Calculated properties

| Crystal | Space group | Case | Functional | Remark | Electron effective mass m* [m₀] |
|---|---|---|---|---|---|
| C2H9N4O4P | Cc | - | rVV10 | doubtful | 2.99 |
| Pb3CdS2Se2 | R3m | - | vdW-DF-cx | doubtful | 0.15 |
| CdAl4SbAs3Se | Pm | +2.25% biaxial strain in the (100) plane, other dimensions held | mBEEF | - | 0.12 |
| Na2LiWO3H3 | R3 | - | DFT-HSE06 | - | 2.63 |